Simulation summary

- BeCN2 (space group I-42d), (110) slab, 5.4 Å thick: r2SCAN+D4 (remark: doubtful: it includes the strain energy of another functional's geometry) surface formation energy 0.44 J/m2
- CdHg2Zn2Se5 (space group I-4m2), (100) surface, 8.3 Å film: r2SCAN+D4 surface formation energy 0.37 J/m2
- LaPt2B2C (lanthanum platinum borocarbide) (space group I4/mmm), (100) slab, 3.8 Å thick: r2SCAN+SOC (remark: doubtful: it includes the strain energy of another functional's geometry) surface formation energy 1.72 J/m2
- FeCo4Ni8 (space group C2/m), (100) slab, 11.6 Å thick: r2SCAN surface formation energy 2.71 J/m2
- Rb2CuTaSe4 (space group Fddd), (010) slab, 13.8 Å thick: r2SCAN+SOC (remark: doubtful: it includes the strain energy of another functional's geometry) surface formation energy 0.23 J/m2
- Ti2Pt (space group I4/mmm), (100) surface, 9.4 Å film: HSE06 (remark: doubtful: it includes the strain energy of another functional's geometry) surface formation energy 2.38 J/m2
- CsIF6 (cesium hexafluoroiodate(V)) (space group R-3), (11-20) slab, 4.1 Å thick: PBEsol surface formation energy 0.07 J/m2
- MgPd3Au3 (space group P63/m), (0001) surface, 9.3 Å film: r2SCAN surface formation energy 1.09 J/m2
- ZrTiAg (space group P4/nmm), (110) slab, 9.8 Å thick: LDA (remark: doubtful: it includes the strain energy of another functional's geometry) surface formation energy 2.03 J/m2
- ZrTaRu (space group I4mm), (100) surface, 11.1 Å film: LDA (remark: doubtful: it includes the strain energy of another functional's geometry) surface formation energy 3.08 J/m2
- MnRh2Sb (space group I4/mmm), (100) surface, 8.2 Å film: MACE-MPA-0 (machine-learned potential) surface formation energy 1.18 J/m2
- LiFeAl2O6 (space group C2/m), (010) surface, 12.6 Å film: HSE06 (remark: not the ground state) surface formation energy 1.42 J/m2